Computed values

DFT-r2SCAN predicts that monoclinic Y₃Cu₄Al₂ (space group C2/m) has a V/N of 19.0 Å3/atom.

DFT-r2SCAN predicts that tetragonal V₅GaB₂ (space group I4/mcm) has a V/N of 11.4 Å3/atom.

DFT-r2SCAN predicts that tetragonal La₂MgPt₃Sn₄ (space group P4̄m2) has a V/N of 23.2 Å3/atom.

DFT-r2SCAN gives orthorhombic SrCo₂GeN (space group Cmcm) a V/N of 14.7 Å3/atom.

DFT-r2SCAN gives rhombohedral LaCeN₂ (space group R3̄m) a V/N of 17.3 Å3/atom.

DFT-r2SCAN gives orthorhombic CoRh₅Ga₆ (space group Immm) a V/N of 13.3 Å3/atom.

DFT-r2SCAN predicts that BaAgZn (space group P-6m2) has a V/N of 29.0 Å3/atom.

DFT-r2SCAN gives tetragonal CsBi₄F₁₃ (space group I4̄) a V/N of 15.7 Å3/atom.

r²SCAN+rVV10 predicts that monoclinic Na₄SrSi₂Te₆ (space group C2) has a V/N of 31.0 Å3/atom.

r²SCAN+rVV10 gives In(NH3)2F3 (space group C2/m) a V/N of 9.2 Å3/atom.

r²SCAN+rVV10 predicts that rhombohedral RbPu₃I₈ (space group R3̄m) has a V/N of 45.3 Å3/atom.

DFT-r2SCAN gives tetragonal Nb₂GaSb₃ (space group P4̄m2) a V/N of 20.4 Å3/atom.